In2BaTe4 in I422 / r²SCAN+rVV10 and r²SCAN / conduction-band Fröhlich electron–phonon coupling constant 0.677 / polaron binding energy E_pol (electron) 12 meV / effective mass of the electron polaron 0.28 m0 / valence-band Fröhlich constant 1.02 / polaronic binding energy of a hole 17 meV / effective mass of the hole polaron 0.46 m0
Y11Al2Ge8 in I4/mmm, Al 2p core level, reference: aluminium, in space group 225 / r2SCAN / XPS binding energy referenced to EF 71.77 eV / binding energy shift ΔEB -0.93 eV / initial-state CLS -0.91 eV / final-state relaxation component of ΔBE -0.02 eV
SnRhTb in P-62m / r2SCAN / unscreened plasma frequency 3.3 eV / r.m.s. band velocity at the Fermi level 0.40 ×10⁶ m/s / ħω_ln 6.4 meV / coupling-weighted RMS phonon energy 11 meV / λ⟨ω²⟩ 77 meV² / median phonon energy weighted by α²F(ω)/ω 7.9 meV
Ti3PbO7 in P2_1/m / r2SCAN / valence-band Fröhlich constant 3.76 / polaronic binding energy of a hole 303 meV / effective mass of the hole polaron 8.1 m0 / averaged LO-phonon energy ELO 77 meV
CoFe15 in Pm-3m / r2SCAN / pressure coefficient dω/dp of the highest optical phonon 3.3 cm-1/GPa / −∂ln ν/∂ln V for the topmost phonon mode 2.19 / minimum Grüneisen coefficient of vibrational modes with wavenumbers of at least 50 cm-1 1.2 / modulus of volume elasticity 203 GPa
Sc2CaTe4 in P2/m, T/K = 300 / r²SCAN+rVV10 / median mean free path of heat-carrying phonons 26 nm / median group velocity of heat-carrying phonons 1.7 km s⁻¹ / median τph (heat carriers) 17 ps
PdGeS in Pca2_1, T/K = 600 / r2SCAN / lattice thermal conductivity κL in the a direction 8.5 W m-1 K-1 / κL along b 7.0 W m-1 K-1 / c-axis lattice thermal conductivity 9.3 W m-1 K-1
Cr4MnAgSe8 in F-43m / r2SCAN / mean atomic volume 21.6 A^3/atom
CrScMgS4 in Imma, T/K = 600 / r2SCAN / lattice thermal conductivity κL in the a direction 6.4 W m-1 K-1 / κL along b 6.0 W m-1 K-1 / c-axis lattice thermal conductivity 6.0 W m-1 K-1
SnPtSi in R-3m / PBEsol with spin–orbit coupling / median phonon energy weighted by contribution to the resistivity at 77 K 7.0 meV
cesium indium diphosphate in P2_1/c / r2SCAN / 1D u_rms(Cs) at 298 K 0.133 Å / 1D u_rms(In) at 298 K 0.075 Å / 1D u_rms(P) at 298 K 0.081 Å / 1D u_rms(O) at 298 K 0.118 Å
CuCaSb in P6_3/mmc / r2SCAN / F_vib including zero-point energy at 50 K 24 meV/atom / F_vib including zero-point energy at 100 K 19 meV/atom / F_vib including zero-point energy at 200 K -5 meV/atom / F_vib including zero-point energy at 298 K -39 meV/atom / F_vib including zero-point energy at 600 K -190 meV/atom / F_vib including zero-point energy at 1000 K -450 meV/atom